First-principles data

* AlN (P63mc) with Se on 6.25% of the N sites (3.0×10²¹ cm⁻³), periodic array of neutral dopants, at the undoped r2SCAN lattice, no spin-orbit coupling: HSE06 on r²SCAN geometries (remark: not checked against measurements; the structure may be peculiar to so small a cell) VBM energy of the doped crystal relative to the pristine VBM, after alignment at the host cores 0.074 eV, valence-band-edge spectral weight after doping 87 %, atom-projected weight of Se at the valence band edge E$_V$ 13 %, E$_v$(minority spin) − E$_v$(majority spin) 0.027 eV